r2SCAN meta-GGA gives a-Zr–La–Al–O (15.2 at.% Zr, 11.8 at.% La, 10 at.% Al and 63 at.% O) (remark: a learned potential made the glass) a static relative permittivity of 21.4.